Calculated properties

Crystal	Space group	Theory	Remark	Largest atomic moment [μB]	Magnetisation [T]
Gd2Ni2O5	P4/mmm	HSE06 hybrid DFT	the magnetic order is undecided	6.98	0.00